Simulation summary

- tetragonal Dy2AsO2 [#139]: SevenNet-l3i5 (machine-learned potential) mean atomic volume 18.4 Å³/atom
- ZrTi2Te6 [P-31m]: rVV10 enthalpy of formation -0.70 eV/atom
- monoclinic ordered In0.5Ga0.25Al0.25P0.75Sb0.25 [#8], biaxial ε_∥ = -2%, (001) plane: r²SCAN mean atomic volume 24.5 Å³/atom
- AlB2-type WB2 [P6/mmm]: rev-vdW-DF2+SOC electronic density of states near the Fermi level (within about 0.2 eV) 0.464 states/eV per atom
- tetragonal BaSrCa2Pt [#123]: PBEsol electron-phonon resistivity at 300 K 32.9 uOhm cm
- monoclinic KY2NbO6 [#12]: r²SCAN unit-cell edge length a 12.26 angstrom, lattice parameter b 5.558 angstrom, c-axis lattice parameter 8.496 angstrom, volumetric mass density 4.837 g cm⁻³, mean nearest-neighbour (NN) spacing 2.080 angstrom, β (conventional cell) 105.6 degrees
- cubic HfRu3B [#221]: MS2 mean atomic volume 13.6 Å³/atom
- rhombohedral ordered In0.6Ga0.4As0.4Sb0.6 [#160]: HISS calculated min. direct gap 0.239 eV
- trigonal CaMg2As2O8 [#147]: HSE06 calculated band gap 5.64 eV
- tetragonal Sr2TiGaN [#123]: optPBE-vdW mean atomic volume 24.0 Å³/atom
- Sr2Li2HfSe5 [C2/m]: HSE06 minimum first-shell distance around Sr 3.071 angstrom, d_max from Sr to its first coordination shell 3.347 angstrom
- tetragonal KYF4 [#123]: LDA arithmetic mean of the Voigt and Reuss shear moduli 40.27 GPa, VRH-averaged elastic modulus E 103.5 GPa, stiffness matrix element C11 163.8 GPa, stiffness matrix element C12 63.71 GPa, stiffness matrix element C13 41.49 GPa